First-principles data

Formula; Symmetry; Functional; Reflectance at a wavelength of 450 nm [%]; Reflectance at a wavelength of 550 nm [%]; Reflectance at a wavelength of 633 nm [%]; Reflectance at a wavelength of 650 nm [%]
V4IrGaC2; P-6m2; r2SCAN meta-GGA; 58; 62; 63; 63